Calculations on the (10-14) surface of UHf4N5 (space group R-3m) with DFT-r2SCAN yield a surface energy γ of 2.18 J/m^2.
With r2SCAN+rVV10, we obtain for the (21-30) hexagonal LiN2 surface (space group No. 194) a surface energy γ of 0.61 J/m^2.
With r2SCAN+D4, we obtain for the (001) monoclinic NbPtMoS7 surface (space group No. 12) a surface energy γ of 0.44 J/m^2.
Calculations on the (123) orthorhombic Fe5Co6Ge surface (space group No. 71) with DFT-r2SCAN yield a surface energy γ of 2.44 J/m^2.